Crystal & Symmetry & Case & Theory & Result \\
\hline
ordered Ge$_{0.5}$Sn$_{0.5}$O & #99 & - & rev-vdW-DF2 & lowest optical phonon at the zone centre (negative if imaginary) 70.28 cm⁻¹ \\
Cd$_2$PCl & #156 & - & PET-OMat-S (machine-learned potential) & lowest optical phonon at the zone centre (negative if imaginary) 37.51 cm⁻¹ \\
AsSbSe$_2$Te & #10 & - & r2SCAN+D3(BJ) & lowest optical phonon at the zone centre (negative if imaginary) -89.13 cm⁻¹ \\
K$_3$Au$_3$Sb$_2$ & #166 & - & PBE & lowest optical phonon at the zone centre (negative if imaginary) 27.71 cm⁻¹ \\
Ag3I2Br & P-6m2 & - & PET-OMAD-S (machine-learned potential) & lowest optical phonon at the zone centre (negative if imaginary) -29.48 cm⁻¹ \\
3R-MoSSe & - & under biaxial strain of -2% in the (0001) plane & PBE+D3(BJ) & lowest optical phonon at the zone centre (negative if imaginary) 208.3 cm⁻¹; mean electronic relative permittivity 13.77; long-wavelength refractive index (mean over directions) 3.711 \\
ordered In$_{0.75}$Ga$_{0.25}$Se & #8 & - & PET-OMat-S+D3(BJ) (machine-learned potential) & lowest optical phonon at the zone centre (negative if imaginary) 35.52 cm⁻¹ \\
TaSiC$_2$ & #115 & - & SevenNet-l3i5 (machine-learned potential) & lowest optical phonon at the zone centre (negative if imaginary) 195.8 cm⁻¹ \\